Calculations on trigonal ordered BiBr₁.₅Cl₁.₅ in P3̄1m, #162 with HSE06 yield a theoretical band gap of 3.6 eV.